First-principles data

We ran r2SCAN on an In dangling bond (backed by two As and one O) with added Cl near the interface of HfO2 on In-terminated InAs(001) (0.2 Å into the InAs from interface 1, its upper cation-terminated (001) face against HfO₂) (remark: one site in one model; shallow levels aren't counted; a lower structure may be missing; the passivant also bonds to other atoms) and found that its stable charge across the gap of InAs is 0.00 e.
When In on As's site near the interface of Al2O3 on In-terminated InAs(001) (5.1 Å into the InAs from interface 1, the upper cation-terminated (001) face of InAs against Al2O3, at a site bonded to 4 In) is calculated with HSE06 (remark: one site in one model; shallow levels aren't counted; a stable charge may be missing), the stable charge across the gap of InAs is -1 e.